DFT results

We ran mBEEF on a v<sub>V</sub><sup>0</sup> center in ZrV<sub>4</sub>W intermetallic (#216) (24-atom cell, from the pure elements) (remark: doubtful: it includes the strain energy of another functional's geometry) and found that its formation energy is 2.71 eV.
We ran r2SCAN+rVV10 on the (110) face of W<sub>2</sub>Pt<sub>3</sub>Pd intermetallic (#25) (9.0 Å film) and found that its N(E) within ~0.2 eV of E<sub>F</sub> is 0.536 states/eV per atom.
When O<sub>3</sub>Se<sub>5</sub>Zn<sub>4</sub> (#215) is calculated with mBEEF, the V/N is 16.9 Å³ per atom.
We ran vdW-DF on Hf2TiTaN (P4/mmm) and found that its N(E) within ~0.4 eV of E<sub>F</sub> is 0.741 states/eV per atom.
When CaSn3S4 (Cmmm) is calculated with DFT (r2SCAN), the lattice parameter a is 8.220 Å, the lattice constant b is 11.61 Å and the lattice parameter c is 4.096 Å.
We ran DFT (r2SCAN) on the (0001) surface of MnAu3 (P63/mmc) (4.7 Å film) (remark: not the ground state) and found that its net spin moment is 1.15 Bohr magnetons per atom.
When a (001)-oriented Ge<sub>2</sub>MgO<sub>6</sub>Sn surface (#15) (10.7 Å film) is calculated with DFT (LDA), the CBM depth below vacuum is 3.56 eV.
We ran DFT (r2SCAN) on a H<sub>i</sub><sup>0</sup> center in Fr<sub>3</sub>As (francium arsenide) (#194) (24-atom cell) (remark: doubtful) and found that its N(E) within ~0.4 eV of E<sub>F</sub> is 0.944 states/eV per atom.
We ran MACE-MPA-0 (machine-learned potential) on the (110) surface of TiNb (Pm-3m) (9.1 Å film) and found that its surface energy per unit area is 1.64 J/m^2.
When a Fe<sub>Mn</sub> center in MnIr<sub>3</sub> intermetallic (#139) (1 in 8) is calculated with DFT (PBEsol), the N(E) within ~0.4 eV of E<sub>F</sub> is 0.915 states/eV per atom, the spin polarization around the Fermi energy is -2.12 %, the net magnetic moment of the simulation cell (spin only) is 0.288 μ_B and the maximum site-projected spin moment is 2.490 μ_B.
We ran PET-OMat-S (machine-learned potential) on NiPt3Ag2Cu2Al8 (Fmm2) and found that its polycrystalline transverse sound velocity is 2.132 km/s and its Debye temperature from elastic constants is 290.3 K.
We ran HSE12s on the (11-20) face of Ba<sub>2</sub>PtCuZn<sub>6</sub> intermetallic (#166) (9.9 Å film) and found that its N(E) within ~0.2 eV of E<sub>F</sub> is 0.428 states/eV per atom.
We ran optPBE-vdW on the (101) face of Y<sub>4</sub>Sc<sub>3</sub> intermetallic (#139) (10.2 Å film) (remark: doubtful: it includes the strain energy of another functional's geometry) and found that its surface energy per unit area is 1.16 J/m^2.
We ran hybrid DFT (HSE06) on CFeLaN (#129) and found that its N(E) within ~0.4 eV of E<sub>F</sub> is 0.255 states/eV per atom.
When the (100) face of Na<sub>2</sub>MgSnSe<sub>4</sub> (sodium magnesium tin selenide) (#82) (17.2 Å film) is calculated with DFT (PBEsol), the CBM depth below vacuum is 4.20 eV.
When a Te<sub>S</sub> center (next to 1 Hg and 3 Zn) in HgSSeZn (#8) (1 in 9) is calculated with DFT (r2SCAN), the lattice parameter a is 7.091 Å, the lattice constant b is 4.093 Å, the lattice parameter c is 20.59 Å, the average distance from the dopant site to its 4 nearest neighbors is 2.687 Å and the lattice volume change on a per-atom basis is 2.007 %.
When a V<sub>O</sub><sup>0</sup> center (4-fold site) in Na<sub>2</sub>Li<sub>2</sub>IrO<sub>4</sub> (sodium lithium iridium oxide) (#12) (27-atom cell) is calculated with DFT (r2SCAN), the mean outward NN displacement Δr around the defect is 0.141 Å and the largest displacement magnitude among host-lattice atoms is 0.210 Å.
When the (100) surface of Ta3WMo2 (Cmmm) (9.2 Å film) is calculated with hybrid DFT (HSE06), the workfunction is 4.86 eV.
We ran BEEF-vdW on a two-dimensional crystal of GeSe<sub>4</sub>Sn (#11) (1 layer) and found that its calculated minimum direct band gap is 0.439 eV.
When ScO (R-3m) is calculated with DFT (PBEsol), the V/N is 14.0 Å³ per atom.
We ran vdW-DF3-opt1 on the (110) face of BaInTaO<sub>5</sub> (barium indium tantalum oxide) (#15) (11.0 Å film) and found that its calculated minimum direct band gap is 2.649 eV.
When the (11-20) surface of CsRbAuCl (R3m) (7.2 Å film) is calculated with hybrid DFT (HSE06), the calculated band-gap energy is 3.11 eV.
When the (100) face of Cs<sub>2</sub>PdH<sub>4</sub> (cesium palladium hydride) (#136) (6.1 Å film) is calculated with hybrid DFT (HSE06), the surface energy per unit area is 0.15 J/m^2.
When V substituting for Pt (next to 3 Se and 3 Te) in a sheet of Pt3Se4Te2 (1 in 9) is calculated with DFT (r2SCAN) (remark: doubtful), the ionization potential (IP) is 5.10 eV.